Q: What does r2SCAN meta-GGA give for YNiBi (P63mc)?
A: The electronic density of states at the Fermi level N(E_F) is 0.084 per eV per atom.

Q: What does r2SCAN meta-GGA give for Ca2PtGe2 (C2/m)?
A: The electronic density of states at the Fermi level N(E_F) is 0.32 per eV per atom.

Q: What does r2SCAN meta-GGA give for Mn4SiSb2 (I4/mcm)?
A: The electronic density of states at the Fermi level N(E_F) is 0.49 per eV per atom.

Q: What does r2SCAN meta-GGA give for B20 MnGe?
A: The electronic density of states at the Fermi level N(E_F) is 0.41 per eV per atom.

Q: What does r2SCAN meta-GGA give for Hf2ZrIr (Cmcm)?
A: The electronic density of states at the Fermi level N(E_F) is 1.23 per eV per atom.

Task: estimate the r2SCAN meta-GGA result for La5CoIn2 (Pbam).
Answer: electronic density of states at the Fermi level N(E_F) 0.88 per eV per atom

Q: What does r2SCAN+rVV10 give for In5Sn2Bi5 (C2/m)?
A: The electronic density of states at the Fermi level N(E_F) is 0.52 per eV per atom.

Q: What does r2SCAN meta-GGA give for CaScRh (P4/nmm)?
A: The electronic density of states at the Fermi level N(E_F) is 0.45 per eV per atom.

Q: What does r2SCAN meta-GGA give for Y4GaCSb (Cmcm)?
A: The electronic density of states at the Fermi level N(E_F) is 0.12 per eV per atom.

Q: What does r2SCAN meta-GGA give for Ca2Au2In (P4/mbm)?
A: The electronic density of states at the Fermi level N(E_F) is 0.54 per eV per atom.

Task: estimate the r2SCAN meta-GGA result for La2Al3Ge4 (Cmce).
Answer: electronic density of states at the Fermi level N(E_F) 0.31 per eV per atom

Q: What does r2SCAN meta-GGA give for WNi9Sn2 (P4/mmm)?
A: The electronic density of states at the Fermi level N(E_F) is 0.91 per eV per atom.

Q: What does r2SCAN+U give for Ce3HfO7 (Cmcm)?
A: The electronic density of states at the Fermi level N(E_F) is 1.13 per eV per atom.

Q: What does r2SCAN meta-GGA give for NbMoRh6 (P4/mmm)?
A: The electronic density of states at the Fermi level N(E_F) is 0.59 per eV per atom.

Q: What does r2SCAN meta-GGA give for TlPbIrO4 (Imma)?
A: The electronic density of states at the Fermi level N(E_F) is 0.11 per eV per atom.

Task: estimate the r2SCAN meta-GGA result for CuAuGe (P4/nmm).
Answer: electronic density of states at the Fermi level N(E_F) 0.34 per eV per atom